Simulation summary

Calculations on In<sub>3</sub>Ga<sub>2</sub>AlAs<sub>6</sub> (P3m1) with HSE06 yield a computed band gap of 0.8 eV.
With RPBE, we obtain for CuVSSe (Pmm2) a N(E) within ~0.2 eV of E<sub>F</sub> of 0.359 states/eV per atom, an average Fermi velocity of 2.686 10⁵ m/s, a spin polarization near the Fermi level of 99.98 % and a largest local magnetic moment (spin contribution) of 1.858 μ_B.